First-principles data

La3BiSe2 [P-3m1] / r2SCAN+rVV10 / formation energy per atom: -1.93 eV atom⁻¹
Ir4PdB4 [P-1] / r²SCAN / stiffness coefficient c11: 327 GPa / stiffness coefficient c12: 184 GPa / stiffness coefficient c13: 233 GPa / stiffness coefficient c22: 344 GPa / stiffness coefficient c23: 134 GPa / stiffness coefficient c33: 314 GPa